Formula & Case & Method & Remark & Ru 3d5/2 CLS relative to the substrate component [eV] \\
\hline
bare RuAl(110) surface & surface Ru atom (bonded to H, 6 Al and 4 Ru; level with the adsorbate-free surface's top heavy atom; one of 2 alike) beside intact adsorbed HNEt2, coverage = 1.00/nm2 & PBEsol ΔSCF on r2SCAN+rVV10 geometries & its lab check passed, but had no case like this & -0.10 \\